## Mg4SnSiO8 (P3m1)
HSE06 results
calculated bandgap energy: 4.79 eV

## CsBaHgBi (F-43m)
HSE06 results
calculated bandgap energy: 0.99 eV

## ordered MoSe0.25Te1.75 (P3m1)
rSCAN results
calculated bandgap energy: 0.44 eV

## PdPtNi4B2 (Amm2)
HSE06 results
remark: doubtful: it relaxed to a cell whose proportions differ from the given one's by over 8%
calculated bandgap energy: 0.00 eV

## NbSnS2Se2 (C2/m), strained +1.5% in shear between [010] and [001]
rVV10 results
calculated bandgap energy: 0.00 eV

## La2Cu2AlGa5 (Amm2), +2.4% uniaxial strain along [001], other dimensions held
HSE06 results
calculated bandgap energy: 0.00 eV

## LaPdSi2 (Cmcm)
HISS+SOC results
calculated bandgap energy: 0.00 eV

## FeMn3Ni3 (P1), lattice parameters set to FeMn3Pd3 values
PBEsol results
calculated bandgap energy: 0.00 eV